Calculated properties

gallium nitride, complex of Cd substituting for Ga and Cd substituting for Ga, total magnetization (μB): 1 for q = -1, 0 for q = -2 | r2SCAN (remark: the pair isn't bound at some charges; such values missed their lab check) | relaxation energy (charge -1, from the geometry of charge -2) 0.28 eV | Huang Rhys factor (charge -1, from the geometry of charge -2) 5.8 | effective phonon energy (charge -1, along the -1/-2 configuration coordinate) 31 meV | relaxation energy (charge -2, from the geometry of charge -1) 0.31 eV | Huang Rhys factor (charge -2, from the geometry of charge -1) 6.3 | effective phonon energy (charge -2, along the -1/-2 configuration coordinate) 35 meV
first transition state in the aqueous oxidation of the Si-Si bond of SiF3-Si(GeH3)3 (a cluster model of SiGe) by H2O2, 3 further explicit waters, etchant at 1 mol/L, multistep oxidation; at this point: Si-O forms and H transfer | ωB97M-V/SMD//B3LYP-D4 | Si-Si Wiberg bond order (bond to the leaving group) 0.88 | intrinsic atomic orbital charge on the central Si 1.67 e | intrinsic atomic orbital charge on the leaving Si -0.13 e | Si-O Wiberg bond order (forming bond) 0.41
Al(C2H5)3 adsorbed on Al-terminated γ-TiAl(110) precovered with 8.8 CH3 per nm², simulation cell of 1.37 nm² in the surface plane | optB88-vdW//rev-vdW-DF2 (remark: the same calculation in rev-vdW-DF2 missed its lab check on clean surfaces; the surface itself rearranges; an adsorbed state may be short-lived; it may split as it lands; the layer has a lower arrangement that the search missed; the search may have missed a lower arrangement of the layer; may include a further rebuilding of the surface; the layer is metastable; it binds differently on the clean surface) | change in adsorption energy from the clean surface (positive if weaker) 0.30 eV
γ-InSe:Cd (R3m) with 6.25% of In replaced by Cd (1.1 × 10^21 cm^-3), bulk layered crystal, periodic neutral dopants, site beside 3 Se and 1 In (lower half of its layer, along z), undoped r2SCAN+rVV10 lattice, site symmetry 3m, no SOC | r2SCAN on r2SCAN+rVV10 geometries (remark: not checked against measurements; another form is close in energy, and other methods may prefer it) | Fermi level below the valence band edge (undoped host with as many holes in rigid bands) 0.465 eV | density of states at the Fermi level (undoped host with as many holes in rigid bands) 4.1e+21 per eV per cm³
Mg/Si co-doped zinc-blende Al0.75Sc0.25N (8.33% Mg and 8.33% Si, as fractions of cation sites), σ = 0, single SQS configuration, Al28Sc12Si4Mg4N48 | r2SCAN+rVV10 | volume per cation site 22.76 Å³
hydroxylated α-Al2O3(0001), with 15.3 bridging OH per nm², band of the rock of CH3 bonded to O (4 modes per cell) at the reacting site after the step O-H* + SiPh(OMe)3 → O-SiPh(OMe)2* + MeOH, 1.4 nm² cell | r2SCAN+rVV10 (remark: such values missed their lab check in r2SCAN+rVV10; the product may have lower forms) | harmonic wavenumber (intensity-weighted mean) 1201 cm-1 | harmonic wavenumber with D in place of H 927 cm-1
amorphous In-Ga oxide (In:Ga = 1:5), O atom (bonded to 1 In and 3 Ga; to 1 In and 2 Ga without the defect; 3.79 Å from the defect) at an O vacancy with two H 3.9 and 4.1 Å away (charge 0; as two H on metals; the missing O was bonded to 3 Ga; the metals nearest to the vacant site are Ga at 2.1 Å, Ga at 2.1 Å, Ga at 2.8 Å, Ga at 2.9 Å and Ga at 2.9 Å) | HSE06 on r2SCAN geometries (remark: such values missed their lab check; a learned potential made the glass; includes a lasting rearrangement of the glass) | quadrupole coupling C_Q of ¹⁷O -2.54 MHz
silicon carbide (F-43m), uniaxial tension along [100] superimposed on a constant hydrostatic pressure of 8 GPa, other stress components relaxed, stress and strain relative to the hydrostatic state | r2SCAN | distance between the Si-C neighbours that the load stretches most (at 0% tensile strain) 1.865 Å | distance between the Si-C neighbours that the load stretches most (at 1% tensile strain) 1.868 Å | distance between the Si-C neighbours that the load stretches most (at 2.5% tensile strain) 1.873 Å | distance between the Si-C neighbours that the load stretches most (at 5% tensile strain) 1.882 Å | distance between the Si-C neighbours that the load stretches most (at 7.5% tensile strain) 1.893 Å | distance between the Si-C neighbours that the load stretches most (at 10% tensile strain) 1.905 Å
oxygen interstitial (O_i) in a-In-Ga-Zn-O with In:Ga:Zn = 1:4:1, site hosting a peroxo group at defect charge 0, one O having Ga and In neighbors at 1.94 and 2.22 Å respectively, its partner two Ga at 1.93 and 2.27 Å | r2SCAN (remark: a learned potential made the glass; not checked against measurements, and a related check on crystals missed; a single hole may be bound too weakly; one site in one model; a lower form of another sort isn't counted) | transition level below conduction band (0/-1) 1.22 eV | transition level below conduction band (-1/-2) 1.61 eV | transition level above valence band (0/-1) 0.72 eV | transition level above valence band (-1/-2) 0.34 eV
gaseous MnCp, name: (cyclopentadienyl)manganese | binary-encounter-Bethe (BEB) theory on G0W0 levels//ωB97X-D3(BJ) (remark: not checked against measurements) | peak total electron-impact ionization cross section 15.9 Å² | electron energy at the peak of the ionization cross section 72 eV
Al2O3-covered Al0.25Ga0.75N(0001), Al atom (bonded to 5 O at 1.78 to 1.89 Å; 1.7 Å from the defect's centre; 4.2 Å into the amorphous Al2O3 from the interface at the Ga face (0001) of Al0.25Ga0.75N) at an O vacancy (charge +2; 2.7 Å into the amorphous Al2O3 from the interface at the Ga face (0001) of Al0.25Ga0.75N) in a stack | PBEsol ΔSCF on HSE06 geometries (remark: atoms' shifts narrowly missed their lab check; one small model of the interface; the glass has partly ordered; the frozen core made Al's shifts 12% off in test molecules; includes this model's interface dipole) | core-level Al 2p binding-energy shift (relative to the mean line inside the Al0.25Ga0.75N without the defect) 1.94 eV | initial-state part of the Al 2p shift (relative to the mean line inside the Al0.25Ga0.75N without the defect) 1.27 eV | final-state (screening) part of the Al 2p shift (relative to the mean line inside the Al0.25Ga0.75N without the defect) 0.67 eV
clean aluminum (111) surface, ordered monolayer of the phosphonic acid C7H9O3P (R-PO(OH)2 → RPO3H* + ½ H2, R = benzyl) | optB88-vdW on rev-vdW-DF2 geometries (remark: this kind of calculation missed its lab check) | packing density with the lowest energy per molecule (out of 3.63, 4.15 and 4.84) 3.63 molecules/nm²
H interstitial close to the Si(001)/HfO2 interface, 0.6 Å into a-HfO2 from interface 2, where HfO2 meets the lower (001) face of Si, +1 charge: 1 O neighbour(s), -1 charge: 1 Si neighbour(s) | HSE06 (remark: one site in one model; one charge is only metastable; this method missed its lab check) | transition level above valence band of amorphous HfO2 (0/-1) 2.77 eV | transition level below conduction band of amorphous HfO2 (0/-1) 2.79 eV
ferroelectric Pca2_1 HfO2(111) film sandwiched between Ru(0001) electrodes under short-circuit conditions, 6 cation planes thick, hcp Ru strained to fit the film, abrupt single-domain model, polarization counted from cubic fluorite, with 1/2 O removed for each outermost cation at its top interface, polarized toward the top interface | HSE06 band edges on the r2SCAN+rVV10 line-up (remark: this method missed its lab check) | electron barrier (interface that the polarization points away from) 2.43 eV | electron barrier (interface that the polarization points toward) 2.26 eV | hole barrier (interface that the polarization points away from) 3.67 eV | hole barrier (interface that the polarization points toward) 3.84 eV
C interstitial near the Al2O3/4H-SiC(0001) interface, interface 2 of Al2O3 on C-face 4H-SiC (000-1), 5.4 Å into the 4H-SiC, coordinated by 1 C and 2 Si in charge state +2 and by 4 Si in charge state -2 | HSE06 (remark: one site in one model; shallow levels aren't counted; the defect moves or rebonds away from this site; its depth differs with its charge) | stable charge with the Fermi level at the VBM of 4H-SiC 2 e | stable charge with the Fermi level at the CBM of 4H-SiC -2 e
monoclinic zirconia (P21/c), complex of Y substituting for Zr and N substituting for O, charge +3, spin 1/2, on the O site with 3 Zr at a mean 2.09 Å, about C1 symmetry, nucleus: Zr with 7 O at 2.02 to 2.31 Å and 1 N at 2.62 Å, 2.62 Å from the atom with the most spin | DD-PBE0 on HSE06 geometries (remark: the isotropic part is numerically unsure by about 3 MHz; the isotropic part lacks core polarization) | isotropic ⁹¹Zr hyperfine coupling a -10.5 MHz